First-principles data

With GGA-PBEsol, we obtain for RbKO (R3̄m) a ΔE_f of -1.03 eV/atom.
With HSE06+BSE, we obtain for BeAg₂I₃Br (Cm) a 589 nm refractive index with excitonic contributions included of 2.280.
With HSE06 hybrid DFT, we obtain for PdAg (Fd3̄m) (remark: doubtful) an electronic density of states near the Fermi level (within about 0.2 eV) of 0.316 states/eV per atom.
Calculations on LuCoIrGe₂ (I4̄m2) (on the lattice of LaCoIrGe2) with DFT-LDA yield an electronic density of states near the Fermi level (within about 0.2 eV) of 0.509 states/eV per atom.
Calculations on Hf2AuC (R3m) with PET-OMAD-S (machine-learned potential) yield a ΔE_f of -0.77 eV/atom.
Calculations on MgNi₂Al (P4/mmm) with r2SCAN meta-GGA yield an a of 2.873 Å, a ρ of 5.499 g cm⁻³, a mean distance to the closest neighbouring atom of 2.504 Å and a mean Ni–neighbor distance (13 nearest neighbors) of 2.668 Å.
With mTASK, we obtain for InLaTe2 (R3m) an electron effective mass m* of 0.65 mₑ.
Calculations on strontium nitride fluoride (R3̄m) with MVS (remark: doubtful) yield an electron effective mass m* of 0.40 mₑ.